Simulation summary

According to ωB97X-D3(BJ), the transition state of the gas-phase ligand exchange Ti(CH3)2Cp2 + AlCl3 → Ti(CH3)2CpCl + AlCpCl2 (singlet path, step 1 of 2) has a Ti-C bond length (bond that breaks during the reaction) of 2.32 Å, a Mayer bond order of the Ti–C bond broken in the reaction of 0.89, an Al-Cl bond length (bond that breaks during the reaction) of 2.12 Å, a Mayer bond order of the Al–Cl bond broken in the reaction of 1.05, a titanium–chlorine distance for the bond that the reaction forms of 3.83 Å and a Mayer bond order for the titanium–chlorine bond established in the course of the reaction of 0.07.